NiAl (Pm-3m), step along [011] on the Al-ended (100) surface, unreconstructed, one layer high, from the vicinal (2 -1 1) surface with terraces 4.0 Å wide, lowest-energy edge termination in PBEsol at midway chemical potentials, whose least coordinated atom is Al with 6 neighbours, stoichiometric, for the Al atom with 10 neighbours within 2.98 Å by DFT (PBEsol) → displacement u_⊥ from the bulk lattice site (normal to the vicinal plane, positive outwards) 0.06 Å, mean signed deviation of bond lengths from their bulk values 1.7 %
Ni(CO)4(a) → Ni(CO)3(a) + CO(a) at the Si-terminated NiSi2(111) surface by harmonic transition-state theory on RPBE//rev-vdW-DF2 (remark: the reactant is unbound in this method, so this means little) → log10 k_f(200 °C) in s⁻¹ 1.6, log10 k_f(300 °C) in s⁻¹ 3.4, log10 k_f(400 °C) in s⁻¹ 4.6
nitrogen substituting for oxygen in amorphous indium gallium zinc oxide (In:Ga:Zn = 2:1:3), O site, originally CN = 4 with r(Zn–O) = 1.94, 1.97 Å and r(In–O) = 2.12, 2.27 Å by r2SCAN meta-GGA (remark: a learned potential made the glass; not checked against measurements, and a related check on crystals missed; one site in one model) → reaction energy for filling the oxygen vacancy with ½N2 (charge state 0 → -1, Fermi level at the CBM, negative if favorable) 0.77 eV, reaction energy for filling the oxygen vacancy with ½N2 (charge state +2 → -1, Fermi level at the CBM, negative if favorable) 1.54 eV
bond scission in adsorbed H2O2 to give 2 OH* on Ni(111) by harmonic transition-state theory on RPBE//rev-vdW-DF2 (remark: the saddle is mainly another motion than the bond's breaking) → log10 k_f(200 °C) in s⁻¹ 12.0, log10 k_f(300 °C) in s⁻¹ 12.2, log10 k_f(400 °C) in s⁻¹ 12.3, log10 of the reverse rate coefficient in s⁻¹ per surface site at 300 °C, for unit coverages of the reacting species -13.6, log10 of the reaction probability per incident gas molecule at 300 °C -3.1
amorphous phase of In-Ga-Zn-O with 2:1:2 cation stoichiometry, H atom (of a hydroxyl; nearest O at 0.974 and 2.18 Å; its O has Ga at 2.04 Å (which has 5 O), Ga at 2.07 Å (5 O), Zn at 2.13 Å (5 O)) at interstitial H (charge +1; as a hydroxyl; nearest metals Ga at 2.3 Å, Zn at 2.4 Å, Ga at 2.5 Å, Ga at 2.9 Å and In at 3.3 Å) by HSE06 on r²SCAN geometries (remark: such values missed their lab check, which had only other elements; a learned potential made the glass; includes a lasting rearrangement of the glass) → NQCC C_Q for ²H 0.274 MHz, EFG tensor asymmetry 0.04
otherwise hydrogen-covered silicon (110) surface, reaction GaCl3(g) → GaCl2* + Cl* (dissociative adsorption) at two bonded surface atoms (bare Si and bare Si), in-plane supercell area 1.25 nm² by RPBE//r²SCAN+rVV10 (remark: not checked against measurements) → reaction energy relative to the separated reactants -1.83 eV
layered hexagonal phase of AlN with a lanthanum cation fraction of 8.33%, constrained to stay flat, wz (0001) in-plane lattice, ε_∥ = -2%, 1 SQS, Al44La4N48 by HSE06 on r²SCAN+rVV10 geometries (remark: not checked against measurements) → VBM relative to the wurtzite film's VBM (anion-aligned) 0.32 eV, conduction band offset (this phase's CBM minus the wurtzite film's, aligned on the anions) -0.46 eV
a free-standing (100) film of 6 cation layers cut from antipolar orthorhombic (Pbca) HfO2, indexed on a 10.0 × 5.2 × 5.0 Å cell, with 1 × (O added as a peroxide) on each face per 26 Å² cell by r²SCAN+rVV10 (remark: not checked against measurements; rough) → triplet–singlet energy difference (positive when the singlet is lower) 3.8 eV